## tetragonal Y5Pt2Sb (I4/mcm, No. 140), (1 0 1) facet, a half layer of Y termination above Y and Pt
DFT-r2SCAN results
vacuum work function: 2.8 eV

## triclinic TiV15O24 (P1, No. 1)
r²SCAN+U results
ΔE_f: -2.6 eV per atom

## brannerite-type ZnV2O6, Cl incorporated on the O sublattice, on the 4i (0.35, 0, 0.89) site
r²SCAN with HSE06 band edges results
number of unpaired electrons (q = +1): 0.00
number of unpaired electrons (q = 0): 1

## orthorhombic BaAgScS3 (Pnma, No. 62), antisite Sc on the Ba sublattice
DFT-HSE06 results
remark: further charges may be stable
(+/0) thermodynamic transition level above the valence band edge: 1.78 eV
(+/0) thermodynamic transition level below the conduction band edge: 0.10 eV

## hexagonal ZrRhSn (P-62c, No. 190), neutral vacant Sn site, tin chemical potential at its upper limit
DFT-r2SCAN results
remark: ends as Rh on Sn's site beside a vacancy of Rh
formation energy E_f: 2.6 eV

## orthorhombic Ga2Al2As2O9 (Pbam, No. 55), Si incorporated on the Al sublattice, defect formation energy minimized over growth conditions
r²SCAN with HSE06 band edges results
remark: further charges may be stable
defect formation energy E^f for a mid-gap Fermi level: 1.32 eV

## triclinic Sr4Zr3TiO12 (P-1, No. 2), Tb incorporated on the Sr sublattice, most favourable growth environment for this defect, position 2i, (x, y, z) = (0.5, 0.98, 0.74)
r²SCAN with HSE06 band edges results
remark: further charges may be stable
formation energy (charge +1, Fermi level at VBM): -3.67 eV

## zinc-blende CdS (F-43m), interstitial Cd
DD-RSH-CAM results
remark: further charges may be stable
(2+/+) thermodynamic transition level above the valence band edge: 2.57 eV
(2+/+) thermodynamic transition level below the conduction band edge: 0.11 eV
(+/0) thermodynamic transition level above the valence band edge: 2.66 eV
(+/0) thermodynamic transition level below the conduction band edge: 0.03 eV

## InAl3As4 (P-43m), As on In's site
r²SCAN with HSE06 band edges results
(2+/+) thermodynamic transition level above the valence band edge: 0.58 eV
(2+/+) thermodynamic transition level below the conduction band edge: 1.60 eV
(+/0) thermodynamic transition level above the valence band edge: 1.04 eV
(+/0) thermodynamic transition level below the conduction band edge: 1.13 eV
(0/-) thermodynamic transition level above the valence band edge: 2.14 eV
(0/-) thermodynamic transition level below the conduction band edge: 0.04 eV

## ZnSe, H migration by the interstitial mechanism, zinc-blende, charge -1
CCSD(T) embedded in RPA+ results
remark: this method missed its lab check
barrier to long-range migration in 3D: 1.09 eV

## rhombohedral CuPS3 (R-3, No. 148)
r²SCAN+rVV10 results
nearest-neighbour bond length d(P–S): 2.03 Å
nearest-neighbour bond length d(Cu–S): 2.49 Å

## A15 Ta3Sb, (1 0 0) facet, a half layer of Ta termination above Ta2Sb
DFT-r2SCAN results
azimuthally averaged tensile surface stress: 2.3 N/m